Computed values

Calculations on Hg2Zn6S5Se3 in R3m with vdW-DF-C09 yield a calculated HOMO-LUMO energy gap ΔE_HL of 0.018 eV.
With optPBE-vdW, we obtain for Ga_In⁰ (site 3 of 3) in In₅GaSb₆ in P2, monoclinic (24-atom cell) a calculated HOMO-LUMO energy gap ΔE_HL of 0.000 eV.
With SG4, we obtain for caesium arsenide in P6₃cm, hexagonal a calculated HOMO-LUMO energy gap ΔE_HL of 0.050 eV.
With PBEsol, we obtain for Ce_Ba in SrSi2-type barium silicide (1 in 8) (remark: doubtful: the moment doesn't fit the electron count, so bands are partly filled on this k-mesh) a calculated HOMO-LUMO energy gap ΔE_HL of 0.000 eV.
With PBEsol, we obtain for B_Hg in zinc-blende mercuric selenide in F4̄3m, cubic (6.25% B) a calculated HOMO-LUMO energy gap ΔE_HL of 0.000 eV.
Calculations on Cu_Co in Mn₂CoAl in F4̄3m, cubic (25% Cu) with SCAN yield a calculated HOMO-LUMO energy gap ΔE_HL of 0.000 eV.
Calculations on GeSi₃ in Cmcm, orthorhombic (under +2.4% of biaxial strain in the (010) plane) with LDA yield a calculated HOMO-LUMO energy gap ΔE_HL of 0.112 eV.
With LDA, we obtain for V substituting for Si (site 1 of 3) in GeSi5C5Sn in P3 (1 in 15) a calculated HOMO-LUMO energy gap ΔE_HL of 0.000 eV.
Calculations on a neutral Se vacancy (site 2 of 6) in Ga8TeSe6S in P3m1 (48-atom cell) with LDA yield a calculated HOMO-LUMO energy gap ΔE_HL of 0.170 eV.
Calculations on As_S (next to 3 Cd and 1 Zn) in Cd₇ZnS₂Se₆ in Pm, monoclinic (1 in 4) with HSEsol yield a calculated HOMO-LUMO energy gap ΔE_HL of 0.000 eV, a total spin moment m_s of the cell of 1 Bohr magnetons and a maximum atom-resolved spin moment of 0.309 Bohr magnetons.
Calculations on V_Ge⁰ in TiRuFeGe in F4̄3m, cubic (32-atom cell) with r²SCAN+rVV10 (remark: doubtful) yield a calculated HOMO-LUMO energy gap ΔE_HL of 0.000 eV.
With r²SCAN0, we obtain for P_V (site 1 of 3) in Ba₂V₃O₉ in P2₁, monoclinic (1 in 6) a calculated HOMO-LUMO energy gap ΔE_HL of 4.159 eV, a total spin moment m_s of the cell of 2 Bohr magnetons and a maximum atom-resolved spin moment of 0.823 Bohr magnetons.
Calculations on Bi_Ge (site 8 of 8) in SnSiGe₂ in P1, triclinic (1 in 16) with r2SCAN yield a calculated HOMO-LUMO energy gap ΔE_HL of 0.000 eV.
With evGW@r²SCAN, we obtain for a neutral H interstitial in Na3POS3 in Cmc21 (32-atom cell) a calculated HOMO-LUMO energy gap ΔE_HL of 2.900 eV.
Calculations on LiAg₂SbSe₄ in I4̄, tetragonal with GW (G₀W₀@HSE06) yield a calculated HOMO-LUMO energy gap ΔE_HL of 1.280 eV.
Calculations on Cl substituting for Te (next to 4 Cd) in Cd3Hg2Te5 in Cm (1 in 15) with LDA yield a calculated HOMO-LUMO energy gap ΔE_HL of 0.000 eV.
With AM05, we obtain for Sb_Te (site 1 of 2) in Ge₆S₃SeTe₂ in P1, triclinic (1 in 4) a calculated HOMO-LUMO energy gap ΔE_HL of 0.000 eV.
Calculations on Sn substituting for Sb (site 1 of 4) in Ge2Sb4SeTe7 in Cm (1 in 12) with HSE06 yield a calculated HOMO-LUMO energy gap ΔE_HL of 0.000 eV.
With DD-r²SCANH, we obtain for Mo_Ta in wolframite-type scandium orthotantalate in P2/c, monoclinic (1 in 4) a calculated HOMO-LUMO energy gap ΔE_HL of 2.703 eV, a total spin moment m_s of the cell of 1 Bohr magnetons and a maximum atom-resolved spin moment of 0.856 Bohr magnetons.
With HSE06, we obtain for Si_Al (site 2 of 4) in In₂Al₄P₃Sb₃ in P3m1, trigonal (25% Si) a calculated HOMO-LUMO energy gap ΔE_HL of 0.000 eV.
Calculations on Sb_Sn in PbSnS₂ in R3̄m, rhombohedral (1 in 7) with r2SCAN yield a calculated HOMO-LUMO energy gap ΔE_HL of 0.000 eV.
Calculations on InGeTe in R3̄m, rhombohedral with r²SCAN+rVV10 yield a calculated HOMO-LUMO energy gap ΔE_HL of 0.000 eV.
With HSE06, we obtain for In₈N₃P₂As₃ in Pm, monoclinic a calculated HOMO-LUMO energy gap ΔE_HL of 0.000 eV.
Calculations on Rh substituting for Sr (17-fold site) in beta-Sr2SiO4 in P21/c (1 in 8) with BLYP yield a calculated HOMO-LUMO energy gap ΔE_HL of 0.350 eV.